{"formula": "rhombohedral Sc4IrAg3", "sg": "R-3m", "case": "Va(Ag)^0 defect (next to 3 Ag, 3 Ir and 8 Sc), 32 atoms per supercell, pure elements as reference", "xc": "r2SCAN", "defect formation energy [eV]": 0.8}
{"formula": "rhombohedral Rh4NiSi2", "sg": "R-3m", "case": "Si(Ni)^0 defect, 28 atoms per supercell, pure elements as reference", "xc": "MACE-MPA-0 (machine-learned potential)", "defect formation energy [eV]": -1.5}
{"formula": "tetragonal CaMnFeGe2", "sg": "I-4m2", "case": "Ge(Fe)^0 defect, 25 atoms per supercell, pure elements as reference", "xc": "PBEsol", "defect formation energy [eV]": 0.9}
{"formula": "trigonal sodium hexafluorotitanate", "sg": "P-31m", "case": "Li(i)^0 defect, 27 atoms per supercell, pure elements as reference", "xc": "SevenNet-l3i5 (machine-learned potential)", "defect formation energy [eV]": -1.8}
{"formula": "trigonal Ti2V5W5", "sg": "P3m1", "case": "Va(Ti)^0 defect (14-fold site), 36 atoms per supercell, pure elements as reference", "xc": "r2SCAN", "defect formation energy [eV]": 3.3}
{"formula": "rhombohedral Yb3Pd4", "sg": "R-3", "case": "Va(Pd)^0 defect (site 1 of 3), 28-site supercell, μ_Pd at the Pd-rich limit", "xc": "r2SCAN", "defect formation energy [eV]": 1.2}
{"formula": "AlSnS2", "sg": "R-3m", "case": "neutral S-on-Al antisite, 28-atom cell, from the pure elements", "xc": "r2SCAN+rVV10", "remark": "doubtful: it includes the strain energy of another functional's geometry", "defect formation energy [eV]": 4.6}
{"formula": "La2Ni4GeSi3", "sg": "P-4m2", "case": "neutral Si vacancy (4-fold site), 30-atom cell, from the pure elements", "xc": "PBEsol", "defect formation energy [eV]": 2.2}
{"formula": "trigonal CaScCu2Ge2", "sg": "P-3m1", "case": "Va(Sc)^0 defect, 24 atoms per supercell, pure elements as reference", "xc": "PET-MAD-S 1.6 (machine-learned potential)", "defect formation energy [eV]": 3.2}
{"formula": "monoclinic CaBiO3", "sg": "C2/c", "case": "Va(Bi)^0 defect (site 1 of 2), 40 atoms per supercell, pure elements as reference", "xc": "r2SCAN+D3(BJ)-ATM", "defect formation energy [eV]": 5.5}
{"formula": "monoclinic Ca4IrCu", "sg": "C2/c", "case": "Va(Cu)^0 defect, 24 atoms per supercell, pure elements as reference", "xc": "HSE06", "remark": "doubtful: it includes the strain energy of another functional's geometry", "defect formation energy [eV]": 0.2}
{"formula": "cubic ZnTa2N4", "sg": "Fd-3m", "case": "Va(N)^0 defect, 28 atoms per supercell, pure elements as reference", "xc": "MACE-MPA-0 (machine-learned potential)", "defect formation energy [eV]": 2.5}
{"formula": "YMnRuC2", "sg": "I-4m2", "case": "neutral Y vacancy, 25-atom cell, from the pure elements", "xc": "HSE06", "remark": "doubtful: it includes the strain energy of another functional's geometry", "defect formation energy [eV]": 2.5}
{"formula": "tetragonal NbWCr2", "sg": "P4/mmm", "case": "Va(Cr)^0 defect, 32 atoms per supercell, pure elements as reference", "xc": "r2SCAN+rVV10", "remark": "doubtful: it includes the strain energy of another functional's geometry", "defect formation energy [eV]": 2.6}
{"formula": "CaScS2", "sg": "R-3m", "case": "neutral N interstitial, 28-atom cell, from the pure elements", "xc": "PBEsol", "defect formation energy [eV]": 1.2}
{"formula": "monoclinic SrCuNiF6", "sg": "C2", "case": "Cu(i)^0 defect, 27 atoms per supercell, pure elements as reference", "xc": "r2SCAN+rVV10", "defect formation energy [eV]": 1.7}
{"formula": "rhombohedral Na3LuCl6", "sg": "R-3", "case": "Cl(i)^0 defect, 30 atoms per supercell, pure elements as reference", "xc": "optPBE-vdW", "remark": "doubtful: it includes the strain energy of another functional's geometry", "defect formation energy [eV]": 0.4}
{"formula": "triclinic Cd4HgS2Se3", "sg": "P1", "case": "Hg(i)^0 defect, 30 atoms per supercell, pure elements as reference", "xc": "r2SCAN+D4+SOC", "remark": "doubtful: it includes the strain energy of another functional's geometry", "defect formation energy [eV]": 2.0}
{"formula": "monoclinic In4HgSeTe2", "sg": "P2/m", "case": "Va(In)^0 defect (next to 1 Hg, 2 Se and 3 Te), 32 atoms per supercell, pure elements as reference", "xc": "PET-OMat-S (machine-learned potential)", "defect formation energy [eV]": 0.6}
{"formula": "hexagonal Hf2Co12P7", "sg": "P-6", "case": "Va(Co)^0 defect (site 4 of 4), 42 atoms per supercell, pure elements as reference", "xc": "MACE-MPA-0 (machine-learned potential)", "defect formation energy [eV]": 0.8}
{"formula": "orthorhombic Sc5Rh2Au", "sg": "Fmmm", "case": "Va(Au)^0 defect, 32 atoms per supercell, pure elements as reference", "xc": "PBEsol", "defect formation energy [eV]": 2.8}
{"formula": "monoclinic TiCu2Al", "sg": "P2/m", "case": "Al(Cu)^0 defect (next to 4 Al, 6 Cu and 2 Ti), 36 atoms per supercell, pure elements as reference", "xc": "PBEsol", "defect formation energy [eV]": -0.6}
{"formula": "tetragonal HfNi4P2", "sg": "P4_2/mnm", "case": "Va(P)^0 defect, 28 atoms per supercell, pure elements as reference", "xc": "r2SCAN", "defect formation energy [eV]": 3.4}
{"formula": "LiCa2RuO6", "sg": "P21/c", "case": "neutral Ru-on-Li antisite, 40-atom cell, from the pure elements", "xc": "PET-OMat-S (machine-learned potential)", "defect formation energy [eV]": -0.2}
{"formula": "hexagonal Mg3Y3CuSi2", "sg": "P-62m", "case": "Cu(Y)^0 defect, 27 atoms per supercell, pure elements as reference", "xc": "HSE06", "remark": "doubtful: it includes the strain energy of another functional's geometry", "defect formation energy [eV]": 2.8}
{"formula": "rhombohedral Ta3W2Mo3", "sg": "R-3m", "case": "Va(Ta)^0 defect, 32 atoms per supercell, pure elements as reference", "xc": "HSE06", "remark": "doubtful: it includes the strain energy of another functional's geometry", "defect formation energy [eV]": 5.6}
{"formula": "trigonal WVS2Se2", "sg": "P3m1", "case": "Va(S)^0 defect (site 3 of 4), 36 atoms per supercell, pure elements as reference", "xc": "HSE06+D3(BJ)", "remark": "doubtful: it includes the strain energy of another functional's geometry", "defect formation energy [eV]": 2.4}
{"formula": "GaAl4Sb5", "sg": "I-4", "case": "neutral Ga-on-Al antisite, 30-atom cell, from the pure elements", "xc": "r2SCAN", "remark": "doubtful: it includes the strain energy of another functional's geometry", "defect formation energy [eV]": 0.1}
{"formula": "rhombohedral Hf2Cr3Al", "sg": "R-3m", "case": "Va(Al)^0 defect, 24 atoms per supercell, pure elements as reference", "xc": "PET-MAD-S 1.6 (machine-learned potential)", "defect formation energy [eV]": 3.8}
{"formula": "monoclinic Pb6Cd2SeTe7", "sg": "Pm", "case": "Va(Cd)^0 defect (next to 6 Te), 32 atoms per supercell, pure elements as reference", "xc": "rev-vdW-DF2", "remark": "doubtful: it includes the strain energy of another functional's geometry", "defect formation energy [eV]": 1.4}
{"formula": "trigonal HgZn2Se2Te", "sg": "P3m1", "case": "Va(Zn)^0 defect (next to 1 Se and 3 Te), 24 atoms per supercell, pure elements as reference", "xc": "N12", "remark": "doubtful: it includes the strain energy of another functional's geometry", "defect formation energy [eV]": 2.2}
{"formula": "cubic Cs2PbPdCl6", "sg": "Fm-3m", "case": "Va(Cl)^0 defect, 40 atoms per supercell, pure elements as reference", "xc": "HSE06", "remark": "doubtful: it includes the strain energy of another functional's geometry", "defect formation energy [eV]": 0.6}